alpha-AlLiO$_{2}$, -0.5% uniaxial deformation along [0001] | PET-OMat-S (machine-learned potential) | lowest zone-center optical phonon frequency (negative if imaginary): 231.6 cm⁻¹
tetragonal ordered LaGa$_{0.5}$Al$_{0.5}$O$_{3}$ (space group #123) | PET-OMat-S (machine-learned potential) | lowest zone-center optical phonon frequency (negative if imaginary): 65.61 cm⁻¹
GaAlN2 (space group R3m), +2% biaxial strain in the (0001) plane | DFT-LDA | lowest zone-center optical phonon frequency (negative if imaginary): 182.7 cm⁻¹
Sc2O2S (space group I4/mmm) | MACE-MPA-0 (machine-learned potential) | lowest zone-center optical phonon frequency (negative if imaginary): -38.51 cm⁻¹
CsAu3O2 (space group P-3m1) | DFT (PBE) | lowest zone-center optical phonon frequency (negative if imaginary): 18.50 cm⁻¹ | orientationally averaged electronic relative permittivity ε$_{r}$,∞: 4.193 | static refractive index n(0) averaged over directions: 2.048
trigonal ordered MnTe$_{0.5}$Se$_{0.5}$ (space group #156) | MACE-MPA-0 (machine-learned potential) | lowest zone-center optical phonon frequency (negative if imaginary): 29.22 cm⁻¹
S$_{2}$Zr, 2D sheet | PET-OMat-S+D3(BJ) (machine-learned potential) | lowest zone-center optical phonon frequency (negative if imaginary): 139.2 cm⁻¹
rhombohedral ordered Hf$_{0.25}$Zr$_{0.75}$O$_{2}$ (space group #166) | MACE-MPA-0 (machine-learned potential) | lowest zone-center optical phonon frequency (negative if imaginary): 77.17 cm⁻¹
AuAlSe2, sheet, +3% biaxial strain in its plane | DFT-LDA | lowest zone-center optical phonon frequency (negative if imaginary): -39.00 cm⁻¹
tetragonal CaCdO$_{2}$ (space group #123), +3.6% (001) biaxial strain | PET-OMAD-S (machine-learned potential) | lowest zone-center optical phonon frequency (negative if imaginary): 115.9 cm⁻¹
tetragonal ordered LiCl$_{0.8}$Br$_{0.2}$ (space group #139), under 4 GPa pressure | PET-OMAD-S (machine-learned potential) | lowest zone-center optical phonon frequency (negative if imaginary): 65.89 cm⁻¹
half-Heusler NiSbSc | DFT (PBE) | lowest zone-center optical phonon frequency (negative if imaginary): 194.1 cm⁻¹
WC-type NNb, -0.75% (11$\bar{2}$0) biaxial strain | SevenNet-l3i5 (machine-learned potential) | lowest zone-center optical phonon frequency (negative if imaginary): 441.0 cm⁻¹
ZrSnO4 (space group P-4m2) | PET-OMAD-S (machine-learned potential) | lowest zone-center optical phonon frequency (negative if imaginary): 23.83 cm⁻¹
monoclinic ordered Ba$_{0.5}$Sr$_{0.5}$InAs (space group #6) | MACE-MPA-0 (machine-learned potential) | lowest zone-center optical phonon frequency (negative if imaginary): 53.78 cm⁻¹
CuAu-ordered CuInS$_{2}$ (space group #115), +2% uniaxial deformation along [100] | DFT (PBEsol) | lowest zone-center optical phonon frequency (negative if imaginary): 64.21 cm⁻¹
AuScHg2 (space group Fm-3m) | DFT (PBE) | lowest zone-center optical phonon frequency (negative if imaginary): 75.21 cm⁻¹
orthorhombic VW$_{3}$ (space group #65), +2.4% (010) biaxial strain | r2SCAN meta-GGA | lowest zone-center optical phonon frequency (negative if imaginary): 86.33 cm⁻¹
Mn6ZnSnC2 (space group P4/mmm) | MACE-MPA-0 (machine-learned potential) | lowest zone-center optical phonon frequency (negative if imaginary): 98.27 cm⁻¹
trigonal C$_{5}$Pb (space group #156) | PET-MAD-S 1.6 (machine-learned potential) | lowest zone-center optical phonon frequency (negative if imaginary): 63.93 cm⁻¹
1T-Se$_{2}$Ta, -4.5% (0001) biaxial strain | PBE+D3(BJ) | lowest zone-center optical phonon frequency (negative if imaginary): 157.5 cm⁻¹
YScN2 (space group P4/mmm), +1% uniaxial strain along [110] | DFT (PBEsol) | lowest zone-center optical phonon frequency (negative if imaginary): -147.2 cm⁻¹
tetragonal AgIn (space group #123) | DFT (PBE) | lowest zone-center optical phonon frequency (negative if imaginary): 69.07 cm⁻¹
orthorhombic Ni$_{9}$PdPt$_{2}$ (space group #65) | EAM (force field) | lowest zone-center optical phonon frequency (negative if imaginary): 66.27 cm⁻¹
P2WO6 (space group Cmce) | DFT-LDA | lowest zone-center optical phonon frequency (negative if imaginary): -64.92 cm⁻¹
L12 Ag$_{3}$Au (space group #221) | DFT (PBE) | lowest zone-center optical phonon frequency (negative if imaginary): 92.66 cm⁻¹
orthorhombic GeHfO$_{4}$ (space group #65), +2% (001) biaxial strain | DFT-LDA | lowest zone-center optical phonon frequency (negative if imaginary): 145.7 cm⁻¹ | orientationally averaged electronic relative permittivity ε$_{r}$,∞: 4.687 | static refractive index n(0) averaged over directions: 2.165
cubic ScSn$_{2}$ (space group #227) | PET-MAD-S 1.6 (machine-learned potential) | lowest zone-center optical phonon frequency (negative if imaginary): -97.41 cm⁻¹
tetragonal Ru$_{2}$Si$_{2}$Y (space group #139) | r2SCAN meta-GGA | lowest zone-center optical phonon frequency (negative if imaginary): 140.0 cm⁻¹
NaCl-type BrNa, -1.2% (001) biaxial strain | PET-OMat-S+D3(BJ) (machine-learned potential) | lowest zone-center optical phonon frequency (negative if imaginary): 139.5 cm⁻¹
tetragonal K$_{3}$O$_{8}$Ta (space group #121), +1.5% (001) biaxial strain | DFT (PBEsol) | lowest zone-center optical phonon frequency (negative if imaginary): 28.10 cm⁻¹ | orientationally averaged electronic relative permittivity ε$_{r}$,∞: 2.722 | static refractive index n(0) averaged over directions: 1.650 | extraordinary minus ordinary refractive index: 0.010
CaF2-type CoSi$_{2}$, -0.8% (110) biaxial strain | GFN1-xTB (tight binding) | lowest zone-center optical phonon frequency (negative if imaginary): 306.4 cm⁻¹